Calculated properties

When a Ge-on-Ga substitution (next to 12 Ga) in AgGa7 (Fm-3m) (1-in-28 replacement) is calculated with r2SCAN+SOC (remark: doubtful), the average DOS within approximately ±0.4 eV of the Fermi level is 0.377 states/eV per atom.
We ran HSE06 on the neutral Cu vacancy (site 2 of 4) in Cu9ZnGa2 (P4/mmm) (supercell size: 48 atoms) and found that its average DOS within approximately ±0.4 eV of the Fermi level is 0.226 states/eV per atom.
We ran PBEsol on a neutral Pt-on-Cu antisite defect (site 1 of 3) in Sc6PtCu5 (Cmmm) (supercell size: 36 atoms) and found that its average DOS within approximately ±0.4 eV of the Fermi level is 0.733 states/eV per atom.
We ran MGGAC on Ru3PtAl4 (R-3m) and found that its average DOS within approximately ±0.4 eV of the Fermi level is 0.296 states/eV per atom.
We ran OFR2 on the neutral Co vacancy (next to 6 Co) in TiTa3Co7Cu (P3m1) (supercell size: 36 atoms) and found that its average DOS within approximately ±0.4 eV of the Fermi level is 1.389 states/eV per atom, its electron spin polarization in an energy window around EF is -17.90 %, its M_tot per cell is 15.4 Bohr magnetons and its maximum local spin moment is 1.090 Bohr magnetons.
When La2Ir3RhGe4 (P-4m2) is calculated with r2SCAN, the average DOS within approximately ±0.4 eV of the Fermi level is 0.509 states/eV per atom.
We ran PBEsol on an As-on-Se substitution (next to 3 Cr and 1 Mn) in AgCr4MnSe8 (I-4m2) (1-in-16 replacement) and found that its average DOS within approximately ±0.4 eV of the Fermi level is 0.280 states/eV per atom, its electron spin polarization in an energy window around EF is 86.02 %, its M_tot per cell is 31 Bohr magnetons and its maximum local spin moment is 3.983 Bohr magnetons.
When CoAuSn6 (R-3) is calculated with r2SCAN, the average DOS within approximately ±0.4 eV of the Fermi level is 0.491 states/eV per atom.
We ran r2SCAN on the neutral In vacancy (next to 10 Ca and 2 In) in Ca7In3O2 (Cmmm) (supercell size: 24 atoms) (remark: doubtful: the average over energy may be far from the value at the Fermi level itself, and can even change the other way) and found that its average DOS within approximately ±0.4 eV of the Fermi level is 0.387 states/eV per atom.
When Bi substituting for Si (site 1 of 3) in PtNi2Si3 (R3m) (1 in 12) is calculated with r2SCAN+SOC, the average DOS within approximately ±0.4 eV of the Fermi level is 0.385 states/eV per atom.
When Ti substituting for Ge in Heusler FeCo2Ge (Fm-3m) (1 in 8) is calculated with PBEsol (remark: doubtful), the average DOS within approximately ±0.4 eV of the Fermi level is 0.985 states/eV per atom and the electron spin polarization in an energy window around EF is -63.31 %.
We ran r2SCAN+rVV10 on Co3Ni5 (Pmm2) and found that its average DOS within approximately ±0.4 eV of the Fermi level is 1.040 states/eV per atom, its electron spin polarization in an energy window around EF is -74.07 % and its maximum local spin moment is 1.989 Bohr magnetons.
We ran HSE06 on TaMoGe2Si2 (Amm2) and found that its average DOS within approximately ±0.4 eV of the Fermi level is 0.236 states/eV per atom.
When a neutral N-on-C antisite defect in Ti6CN (P-31c) (supercell size: 48 atoms) is calculated with HSEsol (remark: doubtful: the average over energy may be far from the value at the Fermi level itself, and can even change the other way), the average DOS within approximately ±0.4 eV of the Fermi level is 0.530 states/eV per atom.
We ran r2SCAN on the neutral W vacancy (5-fold site) in Ta2W2S7Te (P1) (supercell size: 24 atoms) and found that its average DOS within approximately ±0.4 eV of the Fermi level is 0.333 states/eV per atom.
When a Pb-on-Pt substitution in Pt2CuAl3 (P-4m2) (1-in-8 replacement) is calculated with vdW-DF2, the average DOS within approximately ±0.4 eV of the Fermi level is 0.423 states/eV per atom.
We ran PBEsol on an Al-on-Pt substitution (6-fold site) in CaCu5-type SrPt5 (1-in-30 replacement) and found that its average DOS within approximately ±0.4 eV of the Fermi level is 0.669 states/eV per atom.
When a neutral Pt-on-Mo antisite defect in MoPt7 (I4/mmm) (supercell size: 40 atoms) is calculated with PBEsol, the average DOS within approximately ±0.4 eV of the Fermi level is 1.095 states/eV per atom.
When an I-on-Te substitution in HfTe4 (C2/c) (1-in-24 replacement) is calculated with MS-B86bl, the average DOS within approximately ±0.4 eV of the Fermi level is 0.259 states/eV per atom.
When a neutral Hf-on-Al antisite defect in Hf6MoAl (C2/m) (supercell size: 32 atoms) is calculated with r2SCAN+D3(BJ), the average DOS within approximately ±0.4 eV of the Fermi level is 1.008 states/eV per atom.
When Ta3NbMo4 (Im-3m) is calculated with LDA, the average DOS within approximately ±0.4 eV of the Fermi level is 0.757 states/eV per atom.
When Pt substituting for Ni (site 3 of 3) in MoNi5 (Cmmm) (1 in 30) is calculated with PBEsol, the average DOS within approximately ±0.4 eV of the Fermi level is 1.061 states/eV per atom.
When Sc4Se3S (Cmmm) is calculated with r2SCAN, the average DOS within approximately ±0.4 eV of the Fermi level is 0.500 states/eV per atom.
We ran PBEsol on a neutral Ti-on-Rh antisite defect (next to 4 Mg, 6 Rh and 4 Ti) in MgTi2Rh3 (P4/mmm) (supercell size: 24 atoms) and found that its average DOS within approximately ±0.4 eV of the Fermi level is 0.803 states/eV per atom.
We ran r2SCAN+SOC on a Si-on-Ge substitution (site 3 of 3) in ZrCo6Ge6 (Immm) (1-in-12 replacement) and found that its average DOS within approximately ±0.4 eV of the Fermi level is 0.594 states/eV per atom.
We ran PBEsol on Hf3Zr2C4N (R-3m) and found that its average DOS within approximately ±0.4 eV of the Fermi level is 0.178 states/eV per atom.
We ran r2SCAN+rVV10+SOC on Ca5MgGa2 (Fmmm) and found that its average DOS within approximately ±0.4 eV of the Fermi level is 0.828 states/eV per atom.
We ran N12 on a Cd-on-W substitution in D019 WIr3 (1-in-6 replacement) and found that its average DOS within approximately ±0.4 eV of the Fermi level is 0.509 states/eV per atom.
When the (0001) surface of Pd2Se3 (R-3c) (10.9 Å film) is calculated with HSE06, the average DOS within approximately ±0.4 eV of the Fermi level is 0.351 states/eV per atom.
When a neutral Al-on-Ca antisite in Ca2MgAg3Al4 (P-4m2) (30-atom cell) is calculated with r2SCAN, the average DOS within approximately ±0.4 eV of the Fermi level is 0.408 states/eV per atom.
When an Ag-on-Pd substitution in B2 MnPd (1-in-16 replacement) is calculated with PBEsol, the average DOS within approximately ±0.4 eV of the Fermi level is 0.671 states/eV per atom and the M_tot per cell is 0.000 Bohr magnetons.
We ran HISS on Zr3Nb2MoN6 (P-6m2) and found that its average DOS within approximately ±0.4 eV of the Fermi level is 0.310 states/eV per atom.